With PBEsol, we obtain for Pb2SnTiO6 (space group P4/mmm) a bulk modulus B of 176 GPa.

With SevenNet-0 (machine-learned potential), we obtain for Na2GaBC2 (space group P-6m2) a bulk modulus B of 83 GPa.

Calculations on In₄TeSeS₂ (space group P3m1) with MACE-MPA-0+D3(BJ) (machine-learned potential) yield a bulk modulus B of 30 GPa.

With optB88-vdW, we obtain for 1T-HfS₂ (space group P3̄m1) a bulk modulus B of 42 GPa. When HfS2 (P-3m1) is measured, the bulk modulus is 31.9 GPa.

Calculations on Janus SnSSe with PET-OMat-S+D3(BJ) (machine-learned potential) yield a bulk modulus B of 36 GPa.

Calculations on Hg₃SeTe₂ (space group P3m1) (in the Cd₃SeTe₂ lattice) with PBE yield a bulk modulus B of 40 GPa.

With EAM (force field), we obtain for CuAu₂Pd₂Co (space group Pm) a bulk modulus B of 171 GPa.

With PET-OMat-S (machine-learned potential), we obtain for Al₂InP₃ (space group P3m1) a bulk modulus B of 74 GPa.